DFT results

| crystal | case | functional | remark | interatomic distance of the newly created Zr-O bond in the reaction product [Å] | interatomic distance of the newly created N-Hf bond in the reaction product [Å] |
|---|---|---|---|---|---|
| bare monoclinic HfO2(-111) | reaction Zr(NMe2)4 → Zr(NMe2)3* + NMe2* (dissociative adsorption), 1.31 nm² cell | r2SCAN+rVV10 | other bonds change too | 2.17 | 2.16 |